MgZnO2 (space group P3m1, #156), (11-20) slab, 8.2 Å film / r²SCAN+rVV10 / electron affinity χ: 3.4 eV